## Y₃Lu₃WO₁₂ (R3)
PET-OMAD-S (machine-learned potential) results
G_Hill: 63.91 GPa
E_Hill: 165.6 GPa
highest zone-center phonon frequency of the computed cell: 780.1 cm⁻¹
alloy formation enthalpy from the R3̄ parent compounds Y₆WO₁₂ and Lu₆WO₁₂: 7.270 meV per atom
Poisson's ratio (Hill): 0.296
speed of sound (longitudinal, polycrystalline): 5.321 km/s

## Ta2W4Mo (R-3m)
PET-OMat-S (machine-learned potential) results
G_Hill: 106.0 GPa
E_Hill: 280.0 GPa
elastic stiffness constant C11: 398.9 GPa
elastic stiffness constant C12: 190.1 GPa
elastic stiffness constant C13: 196.3 GPa
elastic stiffness constant C33: 383.3 GPa

## NaCd₂GaSe₄ (Pmn2₁)
MACE-MPA-0+D3(BJ) (machine-learned potential) results
G_Hill: 9.95 GPa
E_Hill: 27.53 GPa
highest zone-center phonon frequency of the computed cell: 251.3 cm⁻¹
Poisson's ratio (Hill): 0.384
speed of sound (longitudinal, polycrystalline): 3.346 km/s
shear sound speed (polycrystalline): 1.451 km/s

## Cu₃RhAl₄ (Cmmm)
PET-OMat-S (machine-learned potential) results
G_Hill: 45.77 GPa
E_Hill: 123.2 GPa
Poisson's ratio (Hill): 0.346
speed of sound (longitudinal, polycrystalline): 5.577 km/s
shear sound speed (polycrystalline): 2.704 km/s
Θ_D (elastic): 381.7 K

## Ti6ZnAs2 (P-62m)
PET-OMat-S (machine-learned potential) results
G_Hill: 67.73 GPa
E_Hill: 173.0 GPa
elastic stiffness constant C11: 227.6 GPa
elastic stiffness constant C12: 94.15 GPa
elastic stiffness constant C13: 90.57 GPa
elastic stiffness constant C33: 170.8 GPa

## Hf₂SnNbO₈ (Cmm2)
PET-OMat-S (machine-learned potential) results
G_Hill: 89.08 GPa
E_Hill: 230.3 GPa
Poisson's ratio (Hill): 0.292
speed of sound (longitudinal, polycrystalline): 6.320 km/s
shear sound speed (polycrystalline): 3.423 km/s
Θ_D (elastic): 487.7 K

## FeGaSn (F-43m)
PET-OMat-S (machine-learned potential) results
remark: not the ground state
G_Hill: 25.82 GPa
E_Hill: 65.84 GPa
elastic stiffness constant C11: 75.11 GPa
elastic stiffness constant C12: 35.62 GPa
elastic stiffness constant C44: 30.90 GPa
Poisson's ratio (Hill): 0.275

## YAlO₃ (R32)
PBEsol results
G_Hill: 77.89 GPa
E_Hill: 204.5 GPa
elastic stiffness constant C11: 322.1 GPa
elastic stiffness constant C12: 154.9 GPa
elastic stiffness constant C13: 122.2 GPa